First-principles data

Crystal & System & Functional & Remark & Result \\
\hline
amorphous ternary oxide containing indium and gallium in a mole ratio of 1 to 2 & Ga atom (bonded to 4 O at 1.82 to 1.92 Å) (the lower in coupling of 2 such), defect-free, melt-quenched sample 2 & HSE06 on r²SCAN geometries & such values missed their lab check; a learned potential made the glass & C_Q(⁷¹Ga) -12.8 MHz \\
amorphous In-Ga-Zn oxide (In:Ga:Zn = 2:2:1) & Ga atom (bonded to 5 O; to 6 O without the defect; 2.45 Å from the defect) at interstitial H (charge +1; as a hydroxyl; nearest metals Ga at 2.5 Å, Ga at 2.5 Å, In at 2.6 Å, Ga at 2.7 Å and In at 3.1 Å) & HSE06 on r²SCAN geometries & such values missed their lab check; a learned potential made the glass & C_Q(⁷¹Ga) -28.3 MHz \\
amorphous InGaZnO4 with a low mass density of 5.24 g cm⁻³ & Ga atom (bonded to 4 O; 3.73 Å from the defect) at an O vacancy (charge 0; the missing O was bonded to 2 Ga and 2 Zn; nearest metals Ga at 1.5 Å, Ga at 1.6 Å, Zn at 2.5 Å, Zn at 3.3 Å and Zn at 3.6 Å) & r2SCAN & such values missed their lab check; a learned potential made the glass & C_Q(⁷¹Ga) -11.4 MHz; EFG asymmetry parameter η 0.44 \\
amorphous indium gallium zinc oxide with an atomic ratio of In:Ga:Zn = 1:4:1 & Ga atom (bonded to 5 O; 3.88 Å from the defect) at interstitial H (charge +1; as a hydroxyl; nearest metals Ga at 2.5 Å, In at 2.7 Å, Ga at 2.8 Å, In at 3.1 Å and Ga at 3.2 Å) & HSE06 on r²SCAN geometries & such values missed their lab check; a learned potential made the glass & C_Q(⁷¹Ga) -17.2 MHz \\
amorphous indium gallium zinc oxide with an atomic ratio of In:Ga:Zn = 3:1:2 & Ga atom (bonded to 4 O at 1.81 to 1.88 Å) (the lower in coupling of 2 such), defect-free, melt-quenched sample 4 & LAK on r²SCAN geometries & such values missed their lab check; a learned potential made the glass & C_Q(⁷¹Ga) 13.3 MHz \\
amorphous indium gallium zinc oxide with an atomic ratio of In:Ga:Zn = 1:3:2 & Ga atom (bonded to 4 O; 3.79 Å from the defect) at an O vacancy (charge +2; the missing O was bonded to 2 In and 1 Zn; nearest metals In at 2.2 Å, In at 2.5 Å, Zn at 2.7 Å, Ga at 3.4 Å and Ga at 3.5 Å) & r2SCAN & such values missed their lab check; a learned potential made the glass; includes a lasting rearrangement of the glass; the sign means little, as η is near 1 & C_Q(⁷¹Ga) -18.9 MHz; EFG asymmetry parameter η 0.98 \\
amorphous Ga-Zn oxide (Ga:Zn = 1:5) & Ga atom (with a share of the trapped electrons; neighbours O at 1.84, 1.86 and 1.91 Å; nearest metal Ga at 2.59 Å; 1.44 Å from the defect) at an O vacancy (charge 0; the missing O was bonded to 2 Ga and 1 Zn; nearest metals Ga at 1.4 Å, Ga at 1.6 Å, Zn at 1.7 Å, Zn at 3.3 Å and Zn at 3.4 Å) & LAK on r²SCAN geometries & such values missed their lab check; a learned potential made the glass & C_Q(⁷¹Ga) 16.3 MHz; EFG asymmetry parameter η 0.43 \\
amorphous Ga2O3 & Ga atom (bonded to 5 O; 3.81 Å from the defect) at an O vacancy holding one H (charge -1; as H on metal; the missing O was bonded to 3 Ga; nearest metals Ga at 1.7 Å, Ga at 1.9 Å, Ga at 2.3 Å, Ga at 3.4 Å and Ga at 3.6 Å) & LAK on r²SCAN geometries & such values missed their lab check; a learned potential made the glass; metals trap two of the electrons, and in HSE06 such forms are almost never as stable as charge +1 & C_Q(⁷¹Ga) 12.4 MHz \\
amorphous indium gallium zinc oxide with an atomic ratio of In:Ga:Zn = 4:2:3 & Ga atom (bonded to 4 O; 3.39 Å from the defect) at an O vacancy holding two H (charge +2; as one H on metal and a hydroxyl; the missing O was bonded to 4 In; nearest metals In at 2.1 Å, In at 2.3 Å, In at 2.6 Å, In at 2.6 Å and In at 3.3 Å) & LAK on r²SCAN geometries & such values missed their lab check; a learned potential made the glass & C_Q(⁷¹Ga) 15.4 MHz \\
amorphous ternary oxide containing indium and gallium in a mole ratio of 1 to 1 & Ga atom (bonded to 4 O at 1.82 to 1.92 Å), defect-free, melt-quenched sample 2 & LAK on r²SCAN geometries & such values missed their lab check; a learned potential made the glass & C_Q(⁷¹Ga) 18.2 MHz \\
amorphous In-Ga-Zn oxide (In:Ga:Zn = 1:3:6) & Ga atom (bonded to 4 O at 1.79 to 1.92 Å), defect-free, quenched sample 2 & LAK on r²SCAN geometries & such values missed their lab check; a learned potential made the glass & C_Q(⁷¹Ga) -21.8 MHz \\
amorphous In-Ga-Zn oxide (In:Ga:Zn = 2:1:1) & Ga atom (bonded to 5 O; to 4 O without the defect; 3.59 Å from the defect) at an O vacancy holding one H (charge -1; as H on metal; the missing O was bonded to 2 In and 2 Zn; nearest metals Zn at 1.5 Å, Zn at 2.1 Å, In at 2.5 Å, In at 2.5 Å and In at 2.9 Å) & LAK on r²SCAN geometries & such values missed their lab check; a learned potential made the glass; it may ionize in a larger cell; metals trap two of the electrons, and in HSE06 such forms are almost never as stable as charge +1; includes a lasting rearrangement of the glass & C_Q(⁷¹Ga) 20.7 MHz \\
amorphous ternary oxide containing indium and gallium in a mole ratio of 1 to 5 & Ga atom (bonded to 4 O; to 5 O without the defect; 2.36 Å from the defect) at an O vacancy holding one H (charge +1; as H on metal; the missing O was bonded to 1 In and 3 Ga; nearest metals Ga at 2.0 Å, In at 2.3 Å, Ga at 2.4 Å, Ga at 2.9 Å and In at 3.6 Å) & HSE06 on r²SCAN geometries & such values missed their lab check; a learned potential made the glass & C_Q(⁷¹Ga) 23.0 MHz \\
amorphous ternary oxide containing gallium and zinc in a mole ratio of 1 to 1 & Ga atom (with a share of the trapped electrons; neighbours O at 1.88, 1.90 and 1.94 Å; nearest metal Ga at 2.36 Å; 1.5 Å from the defect) at an O vacancy (charge 0; the missing O was bonded to 3 Ga; nearest metals Ga at 1.5 Å, Ga at 1.7 Å, Ga at 2.7 Å, Zn at 3.1 Å and Zn at 3.2 Å) & r2SCAN & such values missed their lab check; a learned potential made the glass & C_Q(⁷¹Ga) -28.0 MHz; EFG asymmetry parameter η 0.71 \\
amorphous indium gallium zinc oxide with an atomic ratio of In:Ga:Zn = 5:1:3 & Ga atom (bonded to 4 O; 2.64 Å from the defect) at interstitial H (charge -1; as H on metal; nearest metals In at 1.8 Å, Ga at 2.0 Å, Ga at 2.6 Å, Zn at 2.8 Å and In at 3.4 Å) & LAK on r²SCAN geometries & such values missed their lab check; a learned potential made the glass; usually not the lowest form at this charge & C_Q(⁷¹Ga) -11.1 MHz \\
amorphous In-Ga-Zn oxide (In:Ga:Zn = 5:1:6) & Ga atom (bonded to 4 O at 1.82 to 1.86 Å), defect-free, quenched sample 3 & r2SCAN & such values missed their lab check; a learned potential made the glass & C_Q(⁷¹Ga) 11.8 MHz; EFG asymmetry parameter η 0.21 \\
amorphous indium gallium zinc oxide with an atomic ratio of In:Ga:Zn = 1:1:2 & Ga atom (bonded to 4 O; 3.96 Å from the defect) at interstitial H (charge -1; as H on metal; nearest metals Ga at 1.6 Å, Ga at 2.4 Å, In at 2.4 Å, Zn at 2.5 Å and Zn at 3.2 Å) & r2SCAN & such values missed their lab check; a learned potential made the glass; usually not the lowest form at this charge & C_Q(⁷¹Ga) -24.5 MHz; EFG asymmetry parameter η 0.59 \\
amorphous indium gallium zinc oxide with an atomic ratio of In:Ga:Zn = 1:1:4 & Ga atom (bonded to 4 O; 2.97 Å from the defect) at interstitial H (charge -1; as a hydroxyl; nearest metals Ga at 2.4 Å, Zn at 2.5 Å, Zn at 2.6 Å, Ga at 2.8 Å and Ga at 3.0 Å) & r2SCAN & such values missed their lab check; a learned potential made the glass; it may ionize in a larger cell; metals trap two of the electrons, and in HSE06 such forms are almost never as stable as charge +1 & C_Q(⁷¹Ga) -8.8 MHz; EFG asymmetry parameter η 0.60 \\
amorphous indium gallium zinc oxide with an atomic ratio of In:Ga:Zn = 1:2:1 & Ga atom (bonded to 4 O; 3.58 Å from the defect) at an O vacancy (charge +2; the missing O was bonded to 1 In, 2 Ga and 1 Zn; nearest metals Ga at 2.4 Å, Zn at 2.5 Å, In at 2.5 Å, Ga at 2.8 Å and Ga at 3.6 Å) & r2SCAN & such values missed their lab check; a learned potential made the glass; the sign means little, as η is near 1 & C_Q(⁷¹Ga) 19.1 MHz; EFG asymmetry parameter η 0.95 \\
amorphous indium gallium zinc oxide with an atomic ratio of In:Ga:Zn = 2:3:1 & Ga atom (bonded to 5 O; 2.46 Å from the defect) at interstitial H (charge -1; as a hydroxyl; nearest metals Ga at 2.3 Å, Ga at 2.4 Å, Ga at 2.5 Å, In at 2.5 Å and In at 2.8 Å) & r2SCAN & such values missed their lab check; a learned potential made the glass; it may ionize in a larger cell; metals trap two of the electrons, and in HSE06 such forms are almost never as stable as charge +1 & C_Q(⁷¹Ga) 17.7 MHz; EFG asymmetry parameter η 0.87 \\
amorphous ternary oxide containing indium and gallium in a mole ratio of 3 to 1 & Ga atom (bonded to 4 O; 2.08 Å from the defect) at an O vacancy (charge +2; the missing O was bonded to 1 In and 2 Ga; nearest metals Ga at 2.0 Å, Ga at 2.1 Å, In at 2.2 Å, Ga at 3.2 Å and In at 3.2 Å) & HSE06 on r²SCAN geometries & such values missed their lab check; a learned potential made the glass & C_Q(⁷¹Ga) -17.2 MHz \\